Calculated properties

Compound & Space group & System & Theory & Remark & Result \\
\hline
NbTe4W & Cm & - & r2SCAN+rVV10 & - & density of states within about 0.2 eV of the Fermi energy 0.467 states/eV per atom \\
Ru3Co3Ni2Al4 & P2/m & (100) surface, 18.2 Å film & r2SCAN & - & density of states within about 0.2 eV of the Fermi energy 0.768 states/eV per atom; spin polarization around the Fermi energy -14.15 %; highest spin moment of any atom 1.631 μ_B \\
Fe3Ni4 & Immm & (010) surface, 8.8 Å film & r2SCAN & - & density of states within about 0.2 eV of the Fermi energy 0.798 states/eV per atom; spin polarization around the Fermi energy -66.34 %; highest spin moment of any atom 3.134 μ_B \\
CoScSi2Ti(010) slab & C2/m & 7.7 Å film & GAM & - & density of states within about 0.2 eV of the Fermi energy 1.012 states/eV per atom \\
Au4Si & - & (110) thin film, about 8 Å thick & PBEsol & doubtful & density of states within about 0.2 eV of the Fermi energy 0.204 states/eV per atom \\
Ag2Al(010) slab & P21/m & 6.0 Å film & r2SCAN+SOC & - & density of states within about 0.2 eV of the Fermi energy 0.285 states/eV per atom \\
Ga4ScTi2 & I4/mmm & - & HSE06 & - & density of states within about 0.2 eV of the Fermi energy 0.496 states/eV per atom \\
S2SnTe2Zr & Pm & nanosheet, 2 layers & SOGGA & - & density of states within about 0.2 eV of the Fermi energy 0.257 states/eV per atom \\